{"formula": "a-InGaZnO4 (cooling rate 3 K/ps)", "case": "O atom (bonded to 2 Ga and 2 Zn; 2.54 Å from the defect) at an O vacancy holding one H (charge +1; as H on metal; the missing O was bonded to 2 In, 1 Ga and 1 Zn; nearest metals In at 2.1 Å, Zn at 2.2 Å, Ga at 2.2 Å, In at 2.8 Å and Ga at 3.3 Å)", "xc": "LAK on r2SCAN geometries", "remark": "such values missed their lab check; a learned potential made the glass; includes a lasting rearrangement of the glass", "¹⁷O NMR quadrupolar coupling parameter C_Q [MHz]": 2.63}
{"formula": "cleavage of iodine from surface-bound CH3I, with CH3 and I both staying adsorbed, on Al3Ta(110) terminated by aluminum", "xc": "rev-vdW-DF2", "C-I separation at the saddle point for the dissociating bond [angstrom]": 2.63, "abs(ν_imag) at the TS, rigid slab [cm-1]": 325, "net QTAIM charge on the adsorbate in the transition state [e]": -0.47, "zero-point vibrational energy correction to the forward reaction barrier [eV]": -0.06}
{"formula": "unimolecular decomposition of RuO3(g) to RuO2(g) and O(g)", "xc": "PBE0-D3(BJ)//ωB97X-D3(BJ)", "remark": "not checked against measurements", "dissociation energy at 0 K [eV]": 4.17}
{"formula": "nitrided SiO2 on 4H-SiC(11-20)", "case": "N atom (bonded to 3 Si at 1.73 to 1.89 Å; 1.9 Å from the defect's centre; 0.9 Å into the 4H-SiC from the interface) at a Si dangling bond (backed by two C and one N) (charge -1; 0.4 Å into the 4H-SiC from the interface) in a stack", "xc": "r2SCAN ΔSCF on HSE06 geometries", "remark": "atoms' shifts narrowly missed their lab check; one small model of the interface", "N 1s CEBE (zero at EV of 4H-SiC, scale calibrated to one measured line) [eV]": 395.15}
{"formula": "In2O3 in the amorphous state", "case": "O atom (bonded to 4 In; 3.38 Å from the defect) at an O vacancy (charge 0; the missing O was bonded to 3 In; nearest metals In at 1.7 Å, In at 2.1 Å, In at 2.3 Å, In at 3.3 Å and In at 4.0 Å)", "xc": "DFT-r2SCAN", "remark": "not checked against measurements; a learned potential made the glass; the structure isn't a minimum in HSE06; it may ionize in a larger cell; with the core hole its sign may differ", "initial-state oxygen 1s core-electron binding energy minus its mean value in the film without defects [eV]": 0.30, "change in the atom's initial-state O 1s binding energy on introducing the defect [eV]": 0.06}
{"formula": "4H-SiC", "sg": "P63mc", "case": "Cr on Si's site, 4H polytype, hexagonal (h) Si site, neutral, 2 unpaired electrons", "xc": "PBEsol (partly with r2SCAN force constants) + T-matrix", "remark": "not checked against measurements; leaves out scattering by the defect's spin or reorientation; from a small supercell, whose images affect the defect strongly", "frequency of resonant phonon scattering [THz]": 6.3}
{"formula": "a-Al2O3 functionalized with OH at 7.2 groups/nm²", "case": "C atom (bonded to H, 2 C and Ru; one of 5 alike) of intact adsorbed RuCpEt(CO)2, 0.90 nm⁻² coverage", "xc": "r2SCAN on r2SCAN+rVV10 geometries", "remark": "one small patch, and a learned potential made the glass; the surface is metastable, as it has a lower form", "ground-state Bader charge of C [e]": -0.12, "final-state partial charge on C from Bader analysis, including the charge of the core hole [e]": -1.22, "adsorbate Bader electron gain in the core-hole state (overstates charge transfer)": 0.06, "full span of initial-state C 1s XPS shifts within the set of like atoms (highest − lowest) [eV]": 0.39}
{"formula": "polar orthorhombic (Pca21) HfO2", "case": "(011)-oriented film, -1% biaxial strain", "xc": "r2SCAN+rVV10", "V/N_cation [Å3]": 32.73, "average polar anion displacement relative to the fluorite structure [angstrom]": 0.293, "in-plane film stress, averaged over the two in-plane directions (tensile > 0) [GPa]": -4.1}
{"formula": "coherent rutile TiO2/HfO2 multilayer with periodic (101) stacking", "case": "1 and 1 cation planes in turn, stress-free, space group Pc, the ideal rutile cell's axes, single domain at 0 K and fixed strain", "xc": "r2SCAN+rVV10 with PBEsol's Born charges and ε∞", "remark": "this method missed its lab check; the cell is polar, so this may be a frozen ferroelectric's response; undoped rutile TiO2 comes out much too soft", "average static dielectric constant": 44.8, "zero-frequency relative permittivity along the layer normal": 47.4, "static relative permittivity along the a axis": 38.9, "static permittivity in the b direction": 48.0, "static permittivity εc": 47.5}
{"formula": "Si", "sg": "No. 227", "case": "decohesion at a (111) layer of interstitial lithium atoms, Li coverage 1.95 atoms nm⁻² or 1 per 4 primitive 1×1 cells of the plane, no net cell charge, cut through a 2.36 Å interlayer gap, Li embedded in the bulk before separation", "xc": "DFT-r2SCAN", "net Bader charge of lithium [e]": 0.85, "nearest Li–Si separation [angstrom]": 2.427, "expansion perpendicular to the sheet [angstrom]": 0.03}
{"formula": "gas-phase electron-impact dissociative ionization Zn(allyl) + e⁻ → Zn⁺ + allyl + 2e⁻", "xc": "B2GP-PLYP-D3(BJ)//ωB97X-D3(BJ)", "remark": "not checked against measurements", "thermochemical threshold at 0 K [eV]": 9.38}
{"formula": "gas-phase dissociative electron attachment e⁻ + BH2(tBu) → BH(tBu) + H⁻", "xc": "CCSD(T)//ωB97X-D3(BJ)", "remark": "not checked against measurements", "thermochemical threshold at 0 K [eV]": 3.73}
{"formula": "amorphous In-Ga-Zn oxide (In:Ga:Zn = 2:1:1)", "case": "O atom (bonded to 3 In and 1 Ga; 2.92 Å from the defect) at interstitial H (charge -1; as a hydroxyl; nearest metals Zn at 2.3 Å, In at 2.6 Å, In at 2.7 Å, In at 3.0 Å and In at 3.0 Å)", "xc": "DFT-r2SCAN", "remark": "not checked against measurements; a learned potential made the glass; it may ionize in a larger cell; metals trap two of the electrons, and in HSE06 such forms are almost never as stable as charge +1; without the cell's charged background, about 0.2 eV higher per unit of positive charge; with the core hole its sign may differ", "initial-state oxygen 1s core-electron binding energy minus its mean value in the film without defects [eV]": 0.37, "change in the atom's initial-state O 1s binding energy on introducing the defect [eV]": 0.15}
{"formula": "additional H atom in a-Ti37Al27C36", "case": "1.92, 1.99, 2.03 and 2.22 Å from four nearby titanium atoms, at one cell's lowest-energy site", "xc": "DFT-r2SCAN", "remark": "a learned potential made the glass", "Bader effective charge of H [e]": -0.58, "approximate partial volume of H [Å3]": 1.7, "largest displacement of any host atom (here Al) [angstrom]": 0.14}
{"formula": "one Li atom on free-standing monolayer 1H-MoS2 with two S vacancies, one in each face and as close as they can be, at 2% biaxial tension", "xc": "r2SCAN+rVV10", "remark": "this method missed its lab check; the path crosses beside the opening", "ETS (through-sheet penetration, free atom = 0) [eV]": 1.33, "E_f of the penetration transition state (μ_Li = bulk Li) [eV]": 2.95, "ΔETS for passing through the sheet (ref. adatom on pristine sheet) [eV]": 3.56}
{"formula": "zinc-blende InP", "sg": "F-43m", "case": "vacancy of In, net spin 1 μB at charge 0 and 2 μB at charge -1, in a metastable form at charge 0", "xc": "DD-r2SCAN", "remark": "the same atoms are lower as another defect; may be a broken-symmetry spin state; the spin is unsure", "(0/−1) charge transition level above the VBM [eV]": 0.41, "(0/−1) charge transition level below the CBM [eV]": 1.07}
{"formula": "interstitial O in a stack of amorphous HfO2 between Ti3AlC(001) electrodes", "case": "1.2 Å from the electrode's outer plane at interface 1, 7.2×10¹³ per cm²", "xc": "DFT-PBEsol", "remark": "one site in one model; not checked against measurements", "formation energy at the metal gate Fermi level, chemical potential from O2 molecules [eV]": -4.75}
{"formula": "a shorted capacitor of wurtzite Al0.67Sc0.33N (0001) between Al-ended CoAl(001) electrodes", "case": "8 cation planes thick, ordered alloy with zigzag chains of the rarer cation, CsCl-type CoAl strained to fit the film, abrupt single-domain model, planes counted from the interface that the polarization points away from", "xc": "r2SCAN+rVV10", "remark": "not checked against measurements", "PDOS of cation plane 7 at the Fermi level [per eV per cation]": 0.012, "PDOS of cation plane 8 at the Fermi level [per eV per cation]": 0.087}
{"formula": "zinc-blende BN", "case": "As at an interstitial site, charge state -1", "xc": "HSE06 (partly with r2SCAN force constants) + T-matrix", "remark": "not checked against measurements; the defect's scattering is probably a little low; a weak resonance can come from the cell's size; from a small supercell, whose images affect the defect strongly", "frequency of resonant phonon scattering [THz]": 7.8}
{"formula": "Lu/Nb co-doped tetragonal HfO2 (P42/nmc) with 6.25% Lu and 6.25% Nb on the cation sites", "case": "stress-free, Hf28Lu2Nb2O64 SQS supercell, one configuration", "xc": "r2SCAN+rVV10", "average Bader charge of Lu [e]": 2.24, "average Bader charge of Hf [e]": 2.74, "average Bader charge of Nb [e]": 2.85, "average Bader charge of O [e]": -1.36}
{"formula": "solution reaction HF + Ge(OH)3(NHGe(OH)3) → Ge(OH)3(NH2) + GeF(OH)3 (solvent: water)", "case": "in pure water, 1 M undissociated molecules, continuum solvation only", "xc": "r2SCAN-D4/SMD//B3LYP-D4", "remark": "checked against only a few measurements; the continuum hydrates HF too weakly", "ΔG at 25 °C [kJ/mol]": -48.9}
{"formula": "an isolated pair of neutral S and Os atoms", "case": "lowest electronic state found, relative to the separate atoms", "xc": "scalar-relativistic Hartree-Fock", "remark": "not checked against measurements; lacks spin-orbit coupling, which matters here", "interaction energy ΔE_int at 1.6 Å [eV]": 6.218, "interaction energy ΔE_int at 1.8 Å [eV]": 0.471, "interaction energy ΔE_int at 2 Å [eV]": -1.307}
{"formula": "wurtzite GaN co-doped with Ca (8.33% of cation sites) and Si (8.33% of cation sites)", "case": "(0001) thin film under +2% biaxial strain, one quasirandom Ga40Ca4Si4N48 supercell", "xc": "r2SCAN+rVV10", "density (ρ) [g/cm3]": 5.437, "effective IR-active phonon frequency for E ⊥ c [cm-1]": 499, "effective polar phonon frequency parallel to c [cm-1]": 502}
{"formula": "CH4(ads) → CH3(ads) + H(ads) on Mo(321) at a C precoverage of 5.4 nm⁻²", "case": "1.11 nm² surface supercell", "xc": "rev-vdW-DF2", "remark": "this method missed its lab check on clean surfaces' barriers; the surface itself rearranges; the layer rearranges into a lower form than its reference; the layer has a lower arrangement that the search missed; counts from the reactant's rearranged layer", "barrier height from the adsorbed reactant to the transition state [eV]": 0.42, "reverse activation energy relative to the separately adsorbed products [eV]": 1.60}
{"formula": "gaseous In(OEt)", "case": "name: ethoxoindium", "xc": "binary-encounter-Bethe (BEB) theory on Hartree-Fock orbitals with an ωB97M-V threshold", "remark": "not checked against measurements", "total EI cross section (70 eV) [Å²]": 11.1, "total EI cross section (100 eV) [Å²]": 11.0, "total EI cross section (200 eV) [Å²]": 9.05, "total EI cross section (500 eV) [Å²]": 5.53, "total EI cross section (1000 eV) [Å²]": 3.42}
{"formula": "a-Si3N4 slab terminated by NH2 (4.3 nm⁻²) and NH (4.3 nm⁻²)", "case": "reaction MoCl5 → MoCl5* (in which the surface's Si-N bond parts), 1.16 nm² surface unit cell", "xc": "r2SCAN+rVV10", "remark": "one patch of a glass that a learned potential made; the slab has a lower form", "q_Bader of the reacting Si atom at the transition state [e]": 3.08, "q_Bader of the reacting N atom at the transition state [e]": -1.67, "q_Bader of the reacting Mo atom at the transition state [e]": 2.13, "q_Bader of the reacting Cl atom at the transition state [e]": -0.68}
{"formula": "amorphous In-Zn oxide (In:Zn = 5:1)", "case": "In atom (bonded to 4 O and 1 H; to 5 O without the defect; 2.16 Å from the defect) at an O vacancy holding one H (charge +1; as H on metal; the missing O was bonded to 3 In; nearest metals In at 2.1 Å, In at 2.3 Å, In at 2.5 Å, In at 3.1 Å and In at 3.2 Å)", "xc": "DFT-r2SCAN", "remark": "not checked against measurements; a learned potential made the glass; without the cell's charged background, about 0.2 eV higher per unit of positive charge; with the core hole its sign may differ", "initial-state indium 1s core-electron binding energy minus its mean value in the film without defects [eV]": 0.44, "change in the atom's initial-state In 1s binding energy on introducing the defect [eV]": 0.53}
{"formula": "amorphous Ga2O3", "case": "Ga atom (bonded to 4 O; 3.69 Å from the defect) at an O vacancy holding one H (charge -1; as H on metal; the missing O was bonded to 3 Ga; nearest metals Ga at 1.1 Å, Ga at 1.6 Å, Ga at 2.5 Å, Ga at 3.1 Å and Ga at 3.4 Å)", "xc": "LAK on r2SCAN geometries", "remark": "such values missed their lab check; a learned potential made the glass; metals trap two of the electrons, and in HSE06 such forms are almost never as stable as charge +1", "C_Q (e²qQ/h) of ⁷¹Ga [MHz]": 31.8}
{"formula": "single F-for-O substitution in an amorphous oxide with cation composition In:Ga:Zn = 4:1:1", "case": "EF at CBM, vs. ½F2 and ½O2, original O-site coordination: 1 Ga (1.98 Å) + 3 In (2.11, 2.23, 2.43 Å)", "xc": "DFT-HSE06", "remark": "a learned potential made the glass; not checked against measurements; one site in one model", "formation energy in charge state +1 [eV]": -1.29}
{"formula": "amorphous SiO2 with 4.1 OH per nm²", "case": "reaction O-H* + Ta(NMe2)5 → O-Ta(NMe2)4* + HNMe2 (Ta(NMe2)5 = pentakis(dimethylamido)tantalum) at a full inhibitor layer of bis(dimethylamino)dimethylsilane (bound by SiMe2(NMe2)2 + H* → SiC4H12N* + C2H7N; 2.1 per nm²), less one molecule per cell,, 1.45 nm² cell, gas at 10 Pa", "xc": "transition-state theory on HSE06-D3(BJ)//r2SCAN+rVV10", "remark": "not checked against measurements; one patch of a glass that a learned potential made; the reference layer relaxed to a lower form; the slab has a lower form; with estimated vibrations", "Arrhenius Ea of the reaction from the adsorbed state at 250 °C [eV]": 0.44, "log10[k(250 °C)/s⁻¹] for the adsorbed precursor state reacting": 10.1, "log10 of the backward rate constant (s⁻¹) at 250 °C": 11.8, "log10 γ (γ = reaction probability per collision) at 250 °C": -1.3}
{"formula": "Zn_Al substitutional defect at the 180° DW on (10-10) in wz-AlN", "case": "zigzag IDB*, defect charge -1 e, 1 defect/93 Å² of domain wall", "xc": "r2SCAN+rVV10", "shortest bond length of Zn at its most favorable position at the domain wall [angstrom]": 1.98, "QB(Zn), lowest-energy site at the wall [e]": 1.09, "min. Zn bond length (preferred domain) [angstrom]": 2.01, "Bader charge of Zn in its preferred domain [e]": 1.09}
{"formula": "gas-phase DEA reaction YO(OH) + e⁻ → Y(OH) + O⁻", "xc": "B2GP-PLYP-D3(BJ)//ωB97X-D3(BJ)", "remark": "not checked against measurements", "thermochemical threshold at 0 K [eV]": 4.71}